1. amorphous InGaZnO4 of low density (4.75 g/cm³), Ga atom (neighbours O at 1.84, 1.86, 1.91 and 1.94 Å; nearest metal Ga at 2.81 Å; 4.01 Å from the defect) at an O vacancy holding two H (charge +1; as H2; the missing O was bonded to 1 Ga and 2 Zn; nearest metals Ga at 1.8 Å, Zn at 2.6 Å, Zn at 2.8 Å, In at 3.1 Å and Ga at 3.7 Å): LAK on r2SCAN geometries (remark: not checked against measurements; a learned potential made the glass; the structure isn't a minimum in HSE06; the isotropic part lacks core polarization; this form is never the stable one in HSE06) a_iso for ⁶⁹Ga 28.1 MHz, gallium-69 principal hyperfine value of least magnitude 26.6 MHz, ⁶⁹Ga HFC tensor principal value of intermediate magnitude 28.1 MHz, largest-magnitude principal value of the ⁶⁹Ga hyperfine tensor 29.6 MHz
2. amorphous In-Ga oxide (In:Ga = 1:5), Ga atom (neighbours O at 1.86, 1.92 and 1.94 Å; nearest metal Ga at 3.09 Å; 1.55 Å from the defect) with the most spin in its sphere at an O vacancy (charge +1; the missing O was bonded to 1 In and 2 Ga; nearest metals Ga at 1.5 Å, Ga at 2.5 Å, In at 2.6 Å, In at 3.4 Å and Ga at 3.6 Å): LAK on r2SCAN geometries (remark: not checked against measurements; a learned potential made the glass; the isotropic part lacks core polarization; this form is never the stable one in HSE06) a_iso for ⁶⁹Ga 3385 MHz, gallium-69 principal hyperfine value of least magnitude 3310 MHz, ⁶⁹Ga HFC tensor principal value of intermediate magnitude 3311 MHz, largest-magnitude principal value of the ⁶⁹Ga hyperfine tensor 3535 MHz
3. gallium zinc oxide (amorphous, 1 Ga per 2 Zn), Ga atom (neighbours O at 1.85, 1.86 and 1.87 Å; nearest metal Zn at 2.56 Å; 2.63 Å from the defect) with the most spin in its sphere at an O vacancy holding one H (charge 0; as H on metal; the missing O was bonded to 1 Ga and 2 Zn; nearest metals Zn at 1.4 Å, Zn at 2.0 Å, Ga at 2.6 Å, Ga at 3.2 Å and Zn at 3.5 Å): HSE06 on r2SCAN geometries (remark: not checked against measurements; a learned potential made the glass; this method's Ga and In couplings were 30 to 70% too small in two measured radicals; the isotropic part lacks core polarization; this form is never the stable one in HSE06) a_iso for ⁶⁹Ga 1467 MHz, gallium-69 principal hyperfine value of least magnitude 1394 MHz, ⁶⁹Ga HFC tensor principal value of intermediate magnitude 1401 MHz, largest-magnitude principal value of the ⁶⁹Ga hyperfine tensor 1607 MHz
4. non-crystalline In–Ga–Zn oxide with [In]:[Ga]:[Zn] = 1:4:1, Ga atom (neighbours O at 1.82, 1.83 and 1.89 Å; nearest metal Ga at 2.89 Å; 1.87 Å from the defect) at an O vacancy (charge +1; the missing O was bonded to 3 Ga; nearest metals Ga at 1.7 Å, Ga at 1.9 Å, Ga at 2.6 Å, Zn at 3.4 Å and Ga at 3.4 Å): DFT (r2SCAN) (remark: not checked against measurements; a learned potential made the glass; this method's Ga and In couplings were 30 to 70% too small in two measured radicals; the isotropic part lacks core polarization; this form is never the stable one in HSE06) a_iso for ⁶⁹Ga 577 MHz, gallium-69 principal hyperfine value of least magnitude 534 MHz, ⁶⁹Ga HFC tensor principal value of intermediate magnitude 536 MHz, largest-magnitude principal value of the ⁶⁹Ga hyperfine tensor 660 MHz
5. amorphous Ga-Zn oxide (Ga:Zn = 5:1), Ga atom (neighbours O at 1.79, 1.83, 1.91 and 1.91 Å; nearest metal Ga at 2.99 Å; 2.95 Å from the defect) at interstitial H (charge 0; as H on metal; nearest metals Zn at 1.9 Å, Ga at 2.2 Å, Ga at 2.8 Å, Ga at 2.9 Å and Ga at 3.0 Å): DFT (r2SCAN) (remark: a learned potential made the glass; this method's Ga and In couplings were 30 to 70% too small in two measured radicals; the isotropic part lacks core polarization; this form is never the stable one in HSE06) a_iso for ⁶⁹Ga -17.2 MHz, gallium-69 principal hyperfine value of least magnitude -16.5 MHz, ⁶⁹Ga HFC tensor principal value of intermediate magnitude -17.3 MHz, largest-magnitude principal value of the ⁶⁹Ga hyperfine tensor -17.7 MHz
6. indium gallium oxide (amorphous, 1 In per 1 Ga), Ga atom (neighbours O at 1.83, 1.84 and 1.88 Å; H at 1.58 Å; nearest metal Ga at 2.97 Å; 1.58 Å from the defect) at an O vacancy holding one H (charge 0; as H on metal; the missing O was bonded to 2 In and 1 Ga; nearest metals Ga at 1.8 Å, In at 2.3 Å, In at 2.6 Å, In at 3.7 Å and In at 3.7 Å): LAK on r2SCAN geometries (remark: not checked against measurements; a learned potential made the glass; it may ionize in a larger cell; the isotropic part lacks core polarization; this form is never the stable one in HSE06) a_iso for ⁶⁹Ga 198 MHz, gallium-69 principal hyperfine value of least magnitude 190 MHz, ⁶⁹Ga HFC tensor principal value of intermediate magnitude 190 MHz, largest-magnitude principal value of the ⁶⁹Ga hyperfine tensor 215 MHz
7. amorphous Ga2O3, Ga atom (neighbours O at 1.86, 1.87, 1.88 and 1.89 Å; nearest metal Ga at 3.12 Å; 2.38 Å from the defect) at interstitial H (charge 0; as unbonded H; nearest metals Ga at 2.4 Å, Ga at 2.7 Å, Ga at 2.8 Å, Ga at 2.9 Å and Ga at 3.0 Å): LAK on r2SCAN geometries (remark: a learned potential made the glass; the isotropic part lacks core polarization; this form is never the stable one in HSE06) a_iso for ⁶⁹Ga -57.1 MHz, gallium-69 principal hyperfine value of least magnitude -52.6 MHz, ⁶⁹Ga HFC tensor principal value of intermediate magnitude -59.0 MHz, largest-magnitude principal value of the ⁶⁹Ga hyperfine tensor -59.7 MHz
8. gallium zinc oxide (amorphous, 1 Ga per 1 Zn), Ga atom (neighbours O at 1.83, 1.85, 1.85 and 1.86 Å; nearest metal Zn at 3.05 Å; 4.88 Å from the defect) at an O vacancy (charge +1; the missing O was bonded to 3 Ga; nearest metals Ga at 1.8 Å, Ga at 2.0 Å, Ga at 2.1 Å, Zn at 3.3 Å and Zn at 3.6 Å): LAK on r2SCAN geometries (remark: not checked against measurements; a learned potential made the glass; the isotropic part lacks core polarization; this form is never the stable one in HSE06) a_iso for ⁶⁹Ga 48.6 MHz, gallium-69 principal hyperfine value of least magnitude 45.2 MHz, ⁶⁹Ga HFC tensor principal value of intermediate magnitude 45.8 MHz, largest-magnitude principal value of the ⁶⁹Ga hyperfine tensor 54.7 MHz
9. gallium zinc oxide (amorphous, 2 Ga per 1 Zn), Ga atom (neighbours O at 1.78, 1.82, 1.89 and 2.00 Å; nearest metal Ga at 2.75 Å; 2.42 Å from the defect) at an O vacancy (charge +1; the missing O was bonded to 2 Ga and 1 Zn; nearest metals Ga at 1.5 Å, Zn at 2.3 Å, Ga at 2.4 Å, Ga at 3.0 Å and Ga at 3.1 Å): HSE06 on r2SCAN geometries (remark: not checked against measurements; a learned potential made the glass; this method's Ga and In couplings were 30 to 70% too small in two measured radicals; the isotropic part lacks core polarization; this form is never the stable one in HSE06) a_iso for ⁶⁹Ga 24.0 MHz, gallium-69 principal hyperfine value of least magnitude 12.9 MHz, ⁶⁹Ga HFC tensor principal value of intermediate magnitude 13.0 MHz, largest-magnitude principal value of the ⁶⁹Ga hyperfine tensor 46.1 MHz
10. amorphous In-Ga-Zn oxide (In:Ga:Zn = 3:1:2), Ga atom (neighbours O at 1.80, 1.82, 1.85 and 1.89 Å; nearest metal Zn at 2.84 Å; 2.59 Å from the defect) at interstitial H (charge 0; as H on metal; nearest metals Zn at 1.9 Å, In at 2.0 Å, Ga at 2.6 Å, In at 2.9 Å and Zn at 3.0 Å): HSE06 on r2SCAN geometries (remark: a learned potential made the glass; the structure isn't a minimum in HSE06; this method's Ga and In couplings were 30 to 70% too small in two measured radicals; the isotropic part lacks core polarization; this form is never the stable one in HSE06) a_iso for ⁶⁹Ga -24.9 MHz, gallium-69 principal hyperfine value of least magnitude -23.8 MHz, ⁶⁹Ga HFC tensor principal value of intermediate magnitude -24.9 MHz, largest-magnitude principal value of the ⁶⁹Ga hyperfine tensor -25.9 MHz
11. amorphous In-Ga-Zn oxide (In:Ga:Zn = 2:1:2), Ga atom (neighbours O at 1.80, 1.83 and 1.84 Å; nearest metal Zn at 3.08 Å; 1.89 Å from the defect) at an O vacancy (charge +1; the missing O was bonded to 2 Ga and 1 Zn; nearest metals Ga at 1.6 Å, Ga at 1.9 Å, Zn at 2.1 Å, Zn at 3.0 Å and In at 3.2 Å): LAK on r2SCAN geometries (remark: not checked against measurements; a learned potential made the glass; the isotropic part lacks core polarization; this form is never the stable one in HSE06) a_iso for ⁶⁹Ga 287 MHz, gallium-69 principal hyperfine value of least magnitude 252 MHz, ⁶⁹Ga HFC tensor principal value of intermediate magnitude 255 MHz, largest-magnitude principal value of the ⁶⁹Ga hyperfine tensor 353 MHz
12. non-crystalline In–Ga–Zn oxide with [In]:[Ga]:[Zn] = 1:3:6, Ga atom (neighbours O at 1.83, 1.90 and 1.90 Å; nearest metal Zn at 2.93 Å; 1.81 Å from the defect) with the most spin in its sphere at an O vacancy (charge +1; the missing O was bonded to 2 Ga and 1 Zn; nearest metals Ga at 1.8 Å, Zn at 2.2 Å, Ga at 2.3 Å, Zn at 3.1 Å and Ga at 3.1 Å): HSE06 on r2SCAN geometries (remark: not checked against measurements; a learned potential made the glass; it may ionize in a larger cell; this method's Ga and In couplings were 30 to 70% too small in two measured radicals; the isotropic part lacks core polarization; this form is never the stable one in HSE06) a_iso for ⁶⁹Ga 2781 MHz, gallium-69 principal hyperfine value of least magnitude 2709 MHz, ⁶⁹Ga HFC tensor principal value of intermediate magnitude 2710 MHz, largest-magnitude principal value of the ⁶⁹Ga hyperfine tensor 2924 MHz